Computed values

[rev-vdW-DF2//r2SCAN+rVV10] OH-terminated amorphous Al2O3 (7.2 OH nm⁻²), reaction O-H* + MoO2Cl2 → O-MoO2Cl* + HCl at a full inhibitor layer of butylamine (bound by BuNH2 + OH* → C4H10N* + H2O; 3.6 per nm²), lateral cell area: 1.11 nm² (remark: not checked against measurements; an unconfirmed saddle; one patch of a glass that a learned potential made; the slab has a lower form): energy of the transition state with respect to the separated reactants = -0.11 eV, barrier height measured from the adsorbed state = 0.66 eV
[r2SCAN+rVV10] amorphous Si3N4 with 4.3 NH2 and 4.3 NH per nm², reaction [C2H3O2]* + Mo(PhEt)2 → [C2H3O2]Mo(PhEt)* + PhEt (Mo(PhEt)2 = bis(ethylbenzene)molybdenum) at a full inhibitor layer of acetic acid (bound by AcOH + NH2* → C2H3O2* + NH3; 4.3 per nm²), less one molecule per cell,, 1.16 nm² cell (remark: not checked against measurements; from a constrained structure, not a true saddle; its edge-sharing tetrahedra may be unusually reactive; one patch of a glass that a learned potential made; the constraint may raise the top; the slab has a lower form): energy of the transition state with respect to the separated reactants = 0.85 eV, barrier height measured from the adsorbed state = 1.92 eV
[ωB97M-V//r2SCAN+rVV10] amorphous SiO2 with 4.1 OH per nm², reaction O-[C3H9Si]* + Zr(NMe2)4 → O-Zr(NMe2)3* + [C3H9Si]NMe2 (Zr(NMe2)4 = tetrakis(dimethylamido)zirconium) at a full inhibitor layer of (dimethylamino)trimethylsilane (bound by SiMe3(NMe2) + H* → SiC3H9* + C2H7N; 2.8 per nm²), 1.45 nm² cell (remark: not checked against measurements; one patch of a glass that a learned potential made; the slab has a lower form): energy of the transition state with respect to the separated reactants = 1.29 eV, barrier height measured from the adsorbed state = 2.17 eV, final-state energy with products adsorbed, relative to reactants at infinite separation = -0.17 eV, ΔE, separated reactants → separated products = -0.66 eV
[optB88-vdW//r2SCAN+rVV10] clean Ru(0001) surface, reaction HfCpCl3 → C5H4Cl3Hf* + H* (by C-H scission; HfCpCl3 = trichloro(cyclopentadienyl)hafnium), lateral cell area: 1.01 nm² (remark: r2SCAN+rVV10 missed its lab check on barriers): energy of the transition state with respect to the separated reactants = -1.73 eV